DFT results

With r2SCAN+rVV10, we obtain for a surface Ru atom (bonded to 9 Ru, and to O of the adsorbate; 1.2 Å below the adsorbate-free surface's top heavy atom) beside intact adsorbed CF3COOH on (2×2)-O/Ru(0001) (0.25 ML, hcp hollow) (0.99 nm⁻² coverage) a d_min(Ru–Ru) of 2.58 angstrom, a longest Ru–Ru bond length of 2.72 angstrom and a surface–adsorbate Ru–O bond length of 2.15 angstrom.